First-principles data

compound, space group, case, method, remark, result
NiAs-type MgTe, -, "neutral native Te interstitial (Te_i), 48-atom simulation cell", r2SCAN meta-GGA, -, maximum displacement of a host atom from its unrelaxed position 1.295 Å
CuAl2-type Zr2Ni, -, "neutral Ni monovacancy (VNi), 24-atom cell, Ni-rich growth conditions", r2SCAN meta-GGA, doubtful: it includes the strain energy of another functional's geometry, formation energy 1.97 eV
Hf2ZrSeS5, -, "neutral S monovacancy (VS) (site 1 of 3) in a sheet, 36-atom supercell, elemental reference states", GGA-PBEsol, -, formation energy 3.18 eV
CoAl5, P2/m, "neutral Al vacancy (next to 10 Al and 2 Co), 36-atom cell", r2SCAN meta-GGA, -, electronic DOS in a window of about ±0.4 eV centered on the Fermi energy 0.396 states/eV per atom